compound, symmetry, functional, result
BiPd6Sb2, "P-62m, #189", DFT-r2SCAN, Fermi-level density of states g(EF) in the presence of SOC 0.61 per eV per atom
InK6S4, "P63mc, #186", r²SCAN+rVV10, formation energy -1.19 eV/atom
C16H17NO3S, P-1, r²SCAN+rVV10 shifted to the HSE06 gap, "photon energy at which the direct absorption coefficient reaches 1 μm⁻¹ 3.86 eV; calculated absorption onset relative to the band gap 0.01 eV; photon energy at which the direct absorption coefficient reaches 10 μm⁻¹ 3.89 eV; α_dir(589 nm) 0.00 per μm; ideal solar cell efficiency η (thickness L = 0.5 μm, direct absorption) 0.1 %"
Cl2F6KOs, "Pmmn, #59", r²SCAN+rVV10 shifted to the HSE06 gap, index of refraction along a at a wavelength of 589 nm 1.50; refractive index for 589 nm light polarised parallel to the b-axis 1.60; c-axis refractive index at 589 nm 1.49
Mg2Ni2Y5, "Cmce, #64", DFT-r2SCAN, formation energy -0.13 eV/atom
IrLa2P4Rh3, "P-4m2, #115", DFT-r2SCAN, electronic density of states at the Fermi level N(EF) 0.49 per eV per atom
F6GaSr, "R-3m, #166", DFT-r2SCAN, total magnetic moment per atom 0.12 μB/atom
As3LaY2, "P-3m1, #164", r²SCAN+rVV10, C_abs/V of a small sphere in water (400–700 nm) 11 μm²/μm³; C_abs/V of a small sphere in water (700–1350 nm) 4.3 μm²/μm³
NbO6SnTa, "P-31c, #163", DFT-r2SCAN, zz component of the Nb electric-field-gradient tensor in its principal axis system 1.43 ×10²¹ V/m²; (Vxx − Vyy)/Vzz at the Nb site 0.00; absolute value of eQV_zz/h at the niobium nucleus 11.1 MHz; Nb NQR frequency ν_NQR (highest line) 1.85 MHz; zz component of the O electric-field-gradient tensor in its principal axis system 2.32 ×10²¹ V/m²; (Vxx − Vyy)/Vzz at the O site 0.14
Sb2ScY, "Pmmn, #59", r²SCAN+rVV10, CIE L* 71; a* 1; b* 0.00; chroma (C*ab) 1
Ge2InO8Pa, "I-4m2, #119", DFT-r2SCAN, number of electrons in occupied 5f states per Pa atom 1.3; occupied Pa 5f band center relative to the valence band maximum -1.86 eV; number of electrons in occupied 4s states per Ge atom 0.6; occupied Ge 4s band center relative to the valence band maximum -6.70 eV; number of electrons in occupied 4p states per Ge atom 0.9; occupied Ge 4p band center relative to the valence band maximum -3.59 eV
AgRhS3Sn, "Cmcm, #63", DFT-r2SCAN, shortest Rh–S bond length 2.38 angstrom; shortest Ag–S bond length 2.48 angstrom; shortest Sn–S bond length 2.57 angstrom
AcNp3O12Tl2, "C2/m, #12", r²SCAN+U, shortest Np–O bond length 1.85 angstrom; shortest Tl–O bond length 2.65 angstrom; shortest Ac–O bond length 2.75 angstrom
Sc2Mg2Ag2AuZn, P-4m2, DFT-r2SCAN, ⟨ε2^inter⟩ (800–2500 nm) 35
Sc3Mg2Hf2, Cmmm, DFT-r2SCAN, incompressibility 61 GPa
CsK3As2O5, Cm, DFT-r2SCAN, number of electrons in occupied 4p states per As atom 1.9; occupied As 4p band center relative to the valence band maximum -3.58 eV; number of electrons in occupied 2p states per O atom 5.1; occupied O 2p band center relative to the valence band maximum -2.42 eV
CePd6Cd, P4/mmm, DFT-r2SCAN, ωp 3.16 eV; rms band velocity at the Fermi level 5.32 ×10⁵ m/s; ρ0λ product 28.1 ×10⁻¹⁶ Ω m²; minimum plasma frequency 2.94 eV; largest principal plasma frequency 3.27 eV; resistivity–mean free path product along the best axis 26.7 ×10⁻¹⁶ Ω m²
Cd2InPd, "P63/mmc, #194", DFT-r2SCAN, shortest Pd–In bond length 2.68 angstrom; shortest Pd–Cd bond length 2.80 angstrom
Sc2Fe2Ga, Immm, DFT-r2SCAN, zz component of the Ga electric-field-gradient tensor in its principal axis system 12.3 ×10²¹ V/m²; (Vxx − Vyy)/Vzz at the Ga site 0.36; absolute value of eQV_zz/h at the gallium nucleus 50.7 MHz; Ga NQR frequency ν_NQR (highest line) 25.9 MHz
AcPtPuO6, P-31c, DFT-r2SCAN, saturation magnetization 0.25 T
BiO6Sr2Ta, "P4mm, #99", DFT-r2SCAN, energy offset between the first and second valence bands 2.10 eV
Br4CoTl, "P-1, #2", DFT-HSE06, calculated energy gap 0.36 eV
FrZnVF6, Imma, r²SCAN+U, average QTAIM charge of Fr 0.96 e; average QTAIM charge of Zn 1.54 e; average QTAIM charge of V 2.13 e; average QTAIM charge of F -0.77 e
ordered Hf0.5Zr1.5N, "P-3m1, #164", DFT-HSE06, calculated energy gap 0.00 eV
Ba4GeBi, C2/c, DFT-r2SCAN, "number of electrons in occupied 5p states per Ba atom 6.0; barium 5p band centre (filled states only, Fermi level at zero) -14.65 eV; number of electrons in occupied 4s states per Ge atom 1.8; germanium 4s band centre (filled states only, Fermi level at zero) -7.55 eV; number of electrons in occupied 4p states per Ge atom 4.2; germanium 4p band centre (filled states only, Fermi level at zero) -1.34 eV"
Nb3Mn8Ga, R3m, DFT-r2SCAN, "number of electrons in occupied 4d states per Nb atom 4.4; niobium 4d band centre (filled states only, Fermi level at zero) -2.13 eV; number of electrons in occupied 3d states per Mn atom 5.7; manganese 3d band centre (filled states only, Fermi level at zero) -2.73 eV; number of electrons in occupied 4s states per Ga atom 1.2; gallium 4s band centre (filled states only, Fermi level at zero) -7.15 eV"
Mn2Se4Zn, "Fd-3m, #227", DFT-HSE06, calculated energy gap 0.00 eV
Ti5FeCo6, Immm, DFT-r2SCAN, shortest Ti–Co bond length 2.53 angstrom; shortest Fe–Co bond length 2.55 angstrom
As4Hf2NiPd3Zr, "Pm, #6", DFT-r2SCAN, incompressibility 138 GPa
C17H12ClN3O5, "P-1, #2", r²SCAN+SOC, energy separation of the spin-split valence bands 0.00 meV; spin-splitting parameter α of the valence band 0.00 eV Å; SOC-induced conduction-band spin splitting 0.00 meV; SOC-induced spin-splitting parameter α (conduction band) 0.00 eV Å
NiSbTe3, "C2/m, #12", r²SCAN+rVV10, Ni 3d partial density of states at the Fermi level per eV per Ni atom 0.64; Sb 5s partial density of states at the Fermi level per eV per Sb atom 0.042; Sb 5p partial density of states at the Fermi level per eV per Sb atom 0.30; Te 5s partial density of states at the Fermi level per eV per Te atom 0.028; Te 5p partial density of states at the Fermi level per eV per Te atom 0.46
Cs2Mo2O5(HAsO4)2·H2O, "P-1, #2", DFT-HSE06, calculated direct band gap 5.01 eV; calculated electronic band gap Eg with SOC included 5.00 eV